cubic InRhRuSc [F-43m, cubic] / r²SCAN / average Sc Bader charge 1.58 e / average Ru Bader charge -0.93 e / average Rh Bader charge -1.04 e / average In Bader charge 0.40 e
monoclinic RhNaP2O7 [P21, monoclinic] / r²SCAN / r2SCAN band gap without spin-orbit coupling 1.88 eV